DFT results

compound; space group; functional; result
CuRhSb2Sr; P4/nmm; DFT-r2SCAN; "electrons per atom (filled shells, Rh 4d) 8.6; band centre from the Fermi level (filled shells, Rh 4d) -2.47 eV; electrons per atom (filled shells, Cu 3d) 9.8; band centre from the Fermi level (filled shells, Cu 3d) -3.53 eV; electrons per atom (filled shells, Sb 5s) 1.7; band centre from the Fermi level (filled shells, Sb 5s) -9.91 eV"
Ga4Ni3Rh; R3; DFT-r2SCAN; "electrons per atom (filled shells, Ga 4p) 2.3; band centre from the Fermi level (filled shells, Ga 4p) -4.16 eV"